compound & space group & system & functional & remark & result \\
\hline
C & Fd-3m & Rh on C's site, charge +1, no free-carrier scattering & HSE06 (partly with r2SCAN force constants) + T-matrix and Boltzmann transport & the same calculation in r2SCAN missed its lab check on dopants that give free carriers; rough, as it's largely extrapolated to long waves; from a small supercell, whose images affect the defect strongly & κ$_{lat}$(300 K) at a defect concentration of 1×10²¹ cm⁻³ 146 W/(m·K) \\
ZnInGaO$_4$ & R3m & Be dopant on a Ga site, ordered model, q = -1, n$_{def}$ = 1×10²⁰ cm⁻³, without phonon-carrier scattering & PBEsol (partly with r2SCAN force constants) + T-matrix and Boltzmann transport & the same calculation in r2SCAN missed its lab check on dopants that give free carriers; the defect's scattering is probably a little low; the real, disordered material conducts heat much less well & 300 K lattice thermal conductivity k$_{⊥c}$ 21.3 W/(m·K); lattice contribution to the thermal conductivity in the c direction at room temperature 16.7 W/(m·K) \\
zinc-blende BAs & - & Se dopant on an As site, charge +1, defect conc. 1E20 cm-3, w/o free-carrier scattering & r2SCAN + T-matrix and Boltzmann transport & this method missed its lab check on dopants that give free carriers & phonon thermal conductivity at room temperature with the defect's mass mismatch but unchanged force constants 1270 W/(m·K); lattice thermal conductivity κ$_L$ at room temperature including only the force-constant perturbation of the defect 863 W/(m·K) \\
3C-SiC & - & Cd dopant on a C site, charge +4, defect conc. 1E20 cm-3, w/o free-carrier scattering & r2SCAN + T-matrix and Boltzmann transport & this method missed its lab check on dopants that give free carriers; the defect's scattering is probably a little low & lattice thermal conductivity κ$_L$ at room temperature including only the force-constant perturbation of the defect 228 W/(m·K) \\
alpha-Al$_2$O$_3$ & R$\bar{3}$c & Ge dopant on an Al site, direction-averaged, q = -1, n$_{def}$ = 1e20 cm⁻³, carrier-phonon scattering not included & r2SCAN + T-matrix and Boltzmann transport & this method missed its lab check on dopants that give free carriers; the defect's scattering is probably a little low & lattice thermal conductivity κ$_L$ at room temperature including only the force-constant perturbation of the defect 31.9 W/(m·K) \\
zinc-blende GaAs & F-43m & Sb on Ga's site, charge +1, 1 unpaired electron, no free-carrier scattering, 1e20 defects/cm³ & HSE06 (partly with r2SCAN force constants) + T-matrix and Boltzmann transport & the same calculation in r2SCAN missed its lab check on dopants that give free carriers; the defect's scattering is probably a little low; leaves out scattering by the defect's spin or reorientation; from a small supercell, whose images affect the defect strongly & lattice thermal conductivity κ$_L$ at room temperature including only the force-constant perturbation of the defect 22.1 W/(m·K) \\
wurtzite ZnO & P63mc & Y on Zn's site, charge +1, no free-carrier scattering, 1e20 defects/cm³, averaged over directions & PBEsol (partly with r2SCAN force constants) + T-matrix and Boltzmann transport & the same calculation in r2SCAN missed its lab check on dopants that give free carriers & phonon thermal conductivity at room temperature with the defect's mass mismatch but unchanged force constants 44.5 W/(m·K) \\
wurtzite GaN & P6$_3$mc & Cu dopant on a Ga site, charge state -1, 1 unpaired electron, free-carrier scattering neglected, directionally averaged & PBEsol (partly with r2SCAN force constants) + T-matrix and Boltzmann transport & the same calculation in r2SCAN missed its lab check on dopants that give free carriers; the defect's scattering is probably a little low; leaves out scattering by the defect's spin or reorientation; sensitive to a small gap between the defect's levels & lattice contribution to the thermal conductivity at room temperature with 1 × 10¹⁷ defects per cm³ 221 W/(m·K); κ$_L$ at room temperature with 1 × 10¹⁸ defects/cm³ 202 W/(m·K); κ$_{lat}$(300 K) at a defect concentration of 1×10¹⁹ cm⁻³ 147 W/(m·K); phononic thermal conductivity at room temperature with 1 × 10²⁰ defects per cubic centimeter 62.6 W/(m·K) \\
zinc-blende GaP & - & vacant P lattice site, charge +3, defect conc. 1E20 cm-3, w/o free-carrier scattering & PBEsol (partly with r2SCAN force constants) + T-matrix and Boltzmann transport & the same calculation in r2SCAN missed its lab check on dopants that give free carriers; the defect's scattering is probably a little low; a lower structure may have been missed; this charge state may not be the stable one & κ$_{lat}$ at room temperature with boundary scattering (L = 20 nm) 5.33 W/(m·K); κ$_{lat}$ at room temperature with boundary scattering (L = 100 nm) 9.48 W/(m·K); κ$_{lat}$ at room temperature with boundary scattering (L = 1000 nm) 14.9 W/(m·K) \\
wurtzite AlN & - & Au dopant on an Al site, q = -2, w/o free-carrier scattering, directional avg. & PBEsol (partly with r2SCAN force constants) + T-matrix and Boltzmann transport & the same calculation in r2SCAN missed its lab check on dopants that give free carriers; the defect's scattering is probably a little low; may not be converged in the phonon mesh; from a small supercell, whose images affect the defect strongly; rough, as an atom is too loosely held to be harmonic & lattice contribution to the thermal conductivity at room temperature with 1 × 10¹⁷ defects per cm³ 311 W/(m·K); κ$_L$ at room temperature with 1 × 10¹⁸ defects/cm³ 299 W/(m·K); κ$_{lat}$(300 K) at a defect concentration of 1×10¹⁹ cm⁻³ 246 W/(m·K); phononic thermal conductivity at room temperature with 1 × 10²⁰ defects per cubic centimeter 110 W/(m·K); κ$_{lat}$(300 K) at a defect concentration of 1×10²¹ cm⁻³ 23.4 W/(m·K) \\
α-Ga2O3 & R-3c & vacancy on Ga's site, charge -3, no free-carrier scattering, 1e20 defects/cm³, averaged over directions & r2SCAN + T-matrix and Boltzmann transport & this method missed its lab check on dopants that give free carriers; the defect's scattering is probably a little low; the change in the bonds probably reaches beyond the atoms calculated; a lower structure may have been missed; this charge state may not be the stable one & κ$_{lat}$ at room temperature with boundary scattering (L = 20 nm) 5.06 W/(m·K); κ$_{lat}$ at room temperature with boundary scattering (L = 100 nm) 7.46 W/(m·K); κ$_{lat}$ at room temperature with boundary scattering (L = 1000 nm) 10.9 W/(m·K) \\
bromellite (BeO) & - & Ge dopant on a Be site, direction-averaged, q = +2, n$_{def}$ = 1e20 cm⁻³, carrier-phonon scattering not included & r2SCAN + T-matrix and Boltzmann transport & this method missed its lab check on dopants that give free carriers; the defect's scattering is probably a little low & κ$_{lat}$ at room temperature with boundary scattering (L = 20 nm) 41.3 W/(m·K); κ$_{lat}$ at room temperature with boundary scattering (L = 100 nm) 82.5 W/(m·K); κ$_{lat}$ at room temperature with boundary scattering (L = 1000 nm) 121 W/(m·K) \\
zinc-blende Ge$_{0.5}$Si$_{0.5}$ & - & Br dopant on a Ge site, ordered model, q = +1, n$_{def}$ = 1×10²⁰ cm⁻³, without phonon-carrier scattering & r2SCAN + T-matrix and Boltzmann transport & this method missed its lab check on dopants that give free carriers; rough, as its electronic state depends on the k-points; the real, disordered material conducts heat much less well; rough, as an atom is too loosely held to be harmonic & κ$_{lat}$ at room temperature with boundary scattering (L = 20 nm) 7.09 W/(m·K); κ$_{lat}$ at room temperature with boundary scattering (L = 100 nm) 12.7 W/(m·K); κ$_{lat}$ at room temperature with boundary scattering (L = 1000 nm) 19.3 W/(m·K) \\
hexagonal InN & - & Zn dopant on an In site, q = -1, w/o free-carrier scattering, directional avg. & PBEsol (partly with r2SCAN force constants) + T-matrix and Boltzmann transport & the same calculation in r2SCAN missed its lab check on dopants that give free carriers; the defect's scattering is probably a little low; the host's gap nearly or wholly closes in this functional & lattice contribution to the thermal conductivity at room temperature with 1 × 10¹⁷ defects per cm³ 112 W/(m·K); κ$_L$ at room temperature with 1 × 10¹⁸ defects/cm³ 112 W/(m·K); κ$_{lat}$(300 K) at a defect concentration of 1×10¹⁹ cm⁻³ 107 W/(m·K); phononic thermal conductivity at room temperature with 1 × 10²⁰ defects per cubic centimeter 83.4 W/(m·K); κ$_{lat}$(300 K) at a defect concentration of 1×10²¹ cm⁻³ 39.7 W/(m·K) \\
beta-Si$_3$N$_4$ & - & Sc dopant on a Si site, direction-averaged, q = -1, n$_{def}$ = 1e20 cm⁻³, carrier-phonon scattering not included & HSE06 (partly with r2SCAN force constants) + T-matrix and Boltzmann transport & the same calculation in r2SCAN missed its lab check on dopants that give free carriers; this method makes the pure crystal's conductivity far too high & phonon thermal conductivity at room temperature with the defect's mass mismatch but unchanged force constants 176 W/(m·K) \\
BN & F$\bar{4}$3m & La dopant on a B site, with 1 × 10²⁰ cm⁻³ of charge-neutral defects & r2SCAN + T-matrix and Boltzmann transport & this method missed its lab check & κ$_{lat}$ at room temperature with boundary scattering (L = 20 nm) 51.8 W/(m·K); κ$_{lat}$ at room temperature with boundary scattering (L = 100 nm) 116 W/(m·K); κ$_{lat}$ at room temperature with boundary scattering (L = 1000 nm) 179 W/(m·K) \\
diamond cubic Si & - & substitutional S dopant, charge state +1, 1 unpaired electron, free-carrier scattering neglected, defect concentration 1 × 10²⁰ cm⁻³ & r2SCAN + T-matrix and Boltzmann transport & this method missed its lab check on dopants that give free carriers; leaves out scattering by the defect's spin or reorientation & κ$_{lat}$ at room temperature with boundary scattering (L = 20 nm) 13.3 W/(m·K); κ$_{lat}$ at room temperature with boundary scattering (L = 100 nm) 23.7 W/(m·K); κ$_{lat}$ at room temperature with boundary scattering (L = 1000 nm) 32.9 W/(m·K) \\
monoclinic ZrO2 & P21/c & In on Zr's site, charge -1, no free-carrier scattering, 1e20 defects/cm³, averaged over directions & HSE06 (partly with r2SCAN force constants) + T-matrix and Boltzmann transport & the same calculation in r2SCAN missed its lab check on dopants that give free carriers; the host's anharmonic force constants fit less well than usual & phonon thermal conductivity at room temperature with the defect's mass mismatch but unchanged force constants 11.0 W/(m·K) \\
zinc-blende InAs & F$\bar{4}$3m & Ta dopant on an In site, charge +2, defect conc. 1E20 cm-3, w/o free-carrier scattering & HSE06 (partly with r2SCAN force constants) + T-matrix and Boltzmann transport & the same calculation in r2SCAN missed its lab check on dopants that give free carriers; the change in the bonds probably reaches beyond the atoms calculated; from a small supercell, whose images affect the defect strongly & phonon thermal conductivity at room temperature with the defect's mass mismatch but unchanged force constants 21.3 W/(m·K) \\
rutile GeO$_2$ & - & F dopant on an O site, direction-averaged, q = +1, n$_{def}$ = 1e20 cm⁻³, carrier-phonon scattering not included & PBEsol (partly with r2SCAN force constants) + T-matrix and Boltzmann transport & the same calculation in r2SCAN missed its lab check on dopants that give free carriers; the defect's scattering is probably a little low & lattice thermal conductivity κ$_L$ at room temperature including only the force-constant perturbation of the defect 41.2 W/(m·K) \\
monoclinic HfO$_2$ & P2$_1$/c & N dopant on an O site, three-coordinate oxygen site, charge state -1, defect density 1 × 10^20 cm^-3, without electron-phonon scattering, orientationally averaged & HSE06 (partly with r2SCAN force constants) + T-matrix and Boltzmann transport & the same calculation in r2SCAN missed its lab check on dopants that give free carriers; the defect's scattering is probably a little low; the host's anharmonic force constants fit less well than usual & κ$_{lat}$ at room temperature with boundary scattering (L = 20 nm) 5.26 W/(m·K); κ$_{lat}$ at room temperature with boundary scattering (L = 100 nm) 8.19 W/(m·K); κ$_{lat}$ at room temperature with boundary scattering (L = 1000 nm) 11.4 W/(m·K) \\
GaSb-I & - & P dopant on a Ga site, electrically neutral & PBEsol (partly with r2SCAN force constants) + T-matrix and Boltzmann transport & the same calculation in r2SCAN missed its lab check; rough, as its electronic state depends on the k-points; the host's gap nearly or wholly closes in this functional; the force constants are rough & lattice contribution to the thermal conductivity at room temperature with 1 × 10¹⁷ defects per cm³ 29.6 W/(m·K); κ$_L$ at room temperature with 1 × 10¹⁸ defects/cm³ 27.4 W/(m·K); κ$_{lat}$(300 K) at a defect concentration of 1×10¹⁹ cm⁻³ 20.2 W/(m·K); phononic thermal conductivity at room temperature with 1 × 10²⁰ defects per cubic centimeter 11.1 W/(m·K); κ$_{lat}$(300 K) at a defect concentration of 1×10²¹ cm⁻³ 4.16 W/(m·K) \\
zinc-blende AlP & - & Sb dopant on an Al site, charge +2, defect conc. 1E20 cm-3, w/o free-carrier scattering & r2SCAN + T-matrix and Boltzmann transport & this method missed its lab check on dopants that give free carriers; the defect's scattering is probably a little low & lattice thermal conductivity κ$_L$ at room temperature including only the force-constant perturbation of the defect 85.6 W/(m·K) \\